NaCl
functional: GGA-PBEsol
static permittivity: 5.8
experimental value: static permittivity = 5.85

zinc-blende SiC, (111)-plane biaxial strain: -2%
functional: GGA-PBEsol
static permittivity: 10.2
experimental value: unstrained SiC (β, F-43m): static permittivity = 9.72 (300 K)

rhombohedral Al$_4$C$_3$, (11$\bar{2}$0)-plane biaxial strain: +4.5%
functional: GGA-PBEsol
static permittivity: 22.1

SiSe2 in Ibam
functional: PBE+D3(BJ)
static permittivity: 7.0

SnSiC2 in P63mc, -1% uniaxial strain along [0001]
functional: GGA-PBE
static permittivity: 12.2

antifluorite Na$_2$Te, +1.6% uniaxial strain parallel to [111]
functional: GGA-PBE
static permittivity: 8.1

InAl2PAs2 in Imm2, -1.2% biaxial strain in the (010) plane
functional: GGA-PBE
static permittivity: 12.5

γ-MgH$_2$, (001) biaxial strain, ε$_∥$ = +2%, ε$_⊥$ = 0
functional: GGA-PBE
static permittivity: 11.2